Calculated properties

compound	space group	theory	remark	onset of direct absorption at 1 per μm [eV]	calculated onset above band gap [eV]	onset of direct absorption at 10 per μm [eV]	direct absorption at 589 nm [per μm]	efficiency of an ideal solar cell 0.5 μm thick by direct absorption [%]
Sr3UO6 (tristrontium uranate)	P21/c, monoclinic	r2SCAN shifted to the HSE06 gap with spin–orbit coupling	-	4.01	0.18	5.45	0.00	0.0
ZnNiF5	C2/c	r2SCAN+U shifted to the HSE06 gap	-	3.31	0.19	3.52	0.00	2.1
xenotime-type holmium arsenate	-	r2SCAN shifted to the HSE06 gap	4f levels left out	6.42	0.35	7.24	0.00	0.0
Cu3Zn(OH)6Cl2	P-3m1	r2SCAN+rVV10 shifted to the HSE06 gap	-	4.13	0.33	5.20	0.00	0.0